- Na2LiLu3Rh3Sb3 [Imm2]: AM05 (remark: doubtful: it includes the strain energy of another functional's geometry) energy of mixing from LiLuRhSb and NaLuRhSb in the F-43m structure 4.601 meV/atom
- Ca-La-Au compound Ca2LaAu2, film with its surfaces parallel to the (101) planes, about 8 Å thick (on the ordered crystal's own axes), with Mg for the outermost Ca: HSE06 calculated band gap 0.00 eV
- Rh-Pt-Zn compound RhPt2Zn [I4/mmm]: PBEsol+DMFT largest lasting moment of a d shell in the paramagnet 0.287 μB, largest instantaneous moment of a d shell 1.221 μB
- Ti-Ga-Al compound TiGaAl [I41/amd]: PET-OMat-S (machine-learned potential) volume 15.9 Å³/atom
- HFeO2 [P1], neutral O interstitial, 32-atom cell, from the pure elements: HSE06 (remark: doubtful: it includes the strain energy of another functional's geometry) formation energy 2.07 eV
- Ca2CdSb2 [Pnma], (010) surface, 9.2 Å film: PBEsol electron affinity 3.43 eV
- vanadium ruthenium germanide VRu4Ge3 [I4/mmm], (100) facet, 6.3 Å film: PET-OMat-S (machine-learned potential) surface energy 1.37 J/m2
- yttrium gallium selenide Y2Ga2Se [R-3m], Se-site Te, 1 in 7: r2SCAN+SOC (remark: doubtful: it includes the strain energy of another functional's geometry) substitution energy 1.03 eV
- MgGeAs2 [I-42d]: LDA calculated widest gap near the Fermi level 0.593 eV, calculated gap between filled and empty levels 0.593 eV
- In2TeSe [P63mc], freestanding sheet, 2 layers: GW (G0W0@r2SCAN) calculated band gap 1.91 eV
- Mg-Hf-Ni compound MgHfNi4 [F-43m], neutral Ni on the Mg site, 24-atom cell, from the pure elements: PBEsol formation energy 0.01 eV
- potassium strontium bromide KSrBr3 [R-3], neutral Br vacancy defect, 30-atom cell, from the pure elements: r2SCAN+rVV10 (remark: doubtful: it includes the strain energy of another functional's geometry) formation energy 4.65 eV